formula; functional; remark; hopping diffusion barrier in the easiest direction [eV]
one adsorbed Fe atom on an Rh(111) substrate; r2SCAN+rVV10; "this method missed its lab check on barriers; the slab's magnetism may be an artefact"; 0.194